Simulation summary

1. SrAu4CuGa2(10-10) surface (R-3m, #166), film 3.8 angstroms in thickness: PBEsol surface energy per unit area 0.98 J m-2
2. CsRb2MgBr5 (Immm), neutral Rb-on-Cs antisite, 36-atom cell, from the pure elements: rVV10 (remark: doubtful: it includes the strain energy of another functional's geometry) E_form 0.31 eV
3. Sr3TaN3 (Cmcm, #63): HSE06 (remark: doubtful) hole conductivity effective mass (directional harmonic mean) 1.098 m_0
4. TiTaAl4 (Cmcm, #63): HSE06 calculated electronic band gap 0.00 eV